{"formula": "monoclinic Fe3Ni6Ga(100) surface", "sg": "P2_1/m, monoclinic", "xc": "DFT-r2SCAN", "surface energy γ [J m-2]": 2.16}
{"formula": "monoclinic Ag2ZnSiO4(010) surface", "sg": "Pc, monoclinic", "xc": "DFT-r2SCAN", "surface energy γ [J m-2]": 0.64}
{"formula": "orthorhombic CsYCdSe3(130) surface", "sg": "Cmcm, orthorhombic", "xc": "DFT-r2SCAN", "surface energy γ [J m-2]": 0.32}
{"formula": "tetragonal Ti4PdZn(103) surface", "sg": "P4/mmm, tetragonal", "xc": "DFT-r2SCAN", "surface energy γ [J m-2]": 1.98}